Calculated properties

- Hf2S (dihafnium sulfide) (P6_3/mmc), La atom occupying a Hf lattice site, site fraction 1/16: vdW-DF-C09 (remark: doubtful: it includes the strain energy of another functional's geometry) substitutional energy 1.5 eV
- BaFe2Si2 (I4/mmm): r²SCAN formation energy per atom -0.1 eV/atom
- SnTe3 (P4/nmm), (100) surface, 8.8 Å film: r²SCAN+SOC (remark: doubtful) average DOS within approximately ±0.2 eV of the Fermi level 0.342 states/eV per atom
- SrGa5 (11-20) (P6/mmm), 11.4 Å slab: HSEsol E_vac − EF 3.4 eV
- NbWMo2Si8 (I4/mmm), neutral Nb-on-Mo antisite, 24 atoms/cell: MS2 average DOS within approximately ±0.4 eV of the Fermi level 0.255 states/eV per atom
- CsSnSb (C2/m), neutral Cs vacancy, 36-atom supercell, referenced to the pure elements: GGA-PBEsol ΔEf 1.5 eV
- CuB4O7 (copper tetraborate) (Cmcm), Al atom occupying a B lattice site (site 2 of 2), site fraction 1/16: DD-RSH-CAM (remark: doubtful) theoretical widest gap in the density of states around EF 8.894 eV
- GaAlBAs3 (Cm), neutral As vacancy (site 2 of 3), 36 atoms/cell: OFR2 net magnetic moment of the simulation cell (spin only) 1 μB, highest spin magnetic moment among all atomic sites 0.190 μB